| Crystal | Symmetry | System | Theory | Remark | Result | experiment |
|---|---|---|---|---|---|---|
| tetragonal Ca3 La1 Sn12 | P4/mmm, no. 123 | - | vdW-DF2 | - | density of states within about 0.4 eV of the Fermi level 0.463 states/eV per atom | - |
| CoVO4 | Cmcm | - | r2SCANh | - | computed widest gap near the Fermi level 2.417 eV; computed gap between filled and empty levels 2.417 eV | - |
| tetragonal HfO2 | - | - | r2SCANh | - | computed widest gap near the Fermi level 6.153 eV; computed gap between filled and empty levels 6.153 eV | HfO2 (phase not stated): band gap 6.0 eV (gate oxide) |
| rhombohedral Ru7 Ta6 | R-3m, no. 166 | (10-11) facet, film 4.4 angstroms in thickness | HSE06 | doubtful: it includes the strain energy of another functional's geometry | surface energy 2.80 J/m² | - |
| tetragonal In2 Pt1 Sc1 | I4/mmm, no. 139 | (100) facet, film 6.7 angstroms in thickness | r2SCAN+SOC | doubtful | density of states within about 0.2 eV of the Fermi level 0.670 states/eV per atom | - |
| hexagonal Cu1 In1 Lu1 | P-62m, no. 189 | (10-10) facet, film 12.6 angstroms in thickness | AM05 | - | work function 3.01 eV | - |
| rhombohedral Br2 Cs1 K1 O8 | R-3m, no. 166 | - | HSE06 | - | shear modulus (Hill average) 4.13 GPa; Young's modulus (Hill average) 11.12 GPa; elastic constant C11 18.18 GPa; elastic constant C12 7.75 GPa; elastic constant C13 10.19 GPa; elastic constant C33 15.16 GPa | - |
| monoclinic Cr1 N3 Nb1 W1 | Cm, no. 8 | neutral chromium vacancy, supercell of 24 atoms | HSE12s | - | net spin moment of the cell 2.093 μB; largest spin moment on one atom 3.065 μB | - |
| orthorhombic Ag2 Ca1 In5 | Immm, no. 71 | copper on the silver site, substitution level 1/6 | PBEsol | - | density of states within about 0.4 eV of the Fermi level 0.315 states/eV per atom | - |
| orthorhombic Ca2 P1 Pt1 | Amm2, no. 38 | - | PBEsol | - | density of states within about 0.2 eV of the Fermi level 0.587 states/eV per atom; mean Fermi velocity 2.955 10⁵ m/s; shear modulus (Hill average) 29.54 GPa; Young's modulus (Hill average) 76.60 GPa; Poisson's ratio (Hill average) 0.296; longitudinal speed of sound in a polycrystal 4.240 km/s | - |
| tetragonal Fe2 Ti1 Zr1 | P4/mmm, no. 123 | (110) facet, film 4.3 angstroms in thickness | PBEsol | - | surface energy 2.17 J/m² | - |
| tetragonal Ga1 Sb3 Zr2 | P-4m2, no. 115 | zinc on the gallium site, substitution level 1/4 | HSE06 | - | density of states within about 0.4 eV of the Fermi level 0.318 states/eV per atom | - |
| trigonal Cd2 Cs1 P2 Rb1 | P-3m1, no. 164 | - | PBEsol | - | volume 30.4 Å³ per atom | - |
| trigonal Co2 Ga1 Ge2 | P-3m1, no. 164 | (0001) facet, film 18.9 angstroms in thickness | LDA | - | work function 4.67 eV | - |
| rhombohedral Ga2 In2 N5 Sc1 | R3m, no. 160 | neutral fluorine interstitial, supercell of 30 atoms | HSE06 | - | computed widest gap near the Fermi level 1.849 eV; computed gap between filled and empty levels 0.000 eV | - |
| Ag2SnGeTe4 | Fmm2 | neutral H interstitial, 32-atom cell, from the pure elements | LDA | doubtful: it includes the strain energy of another functional's geometry | defect formation energy 0.58 eV | - |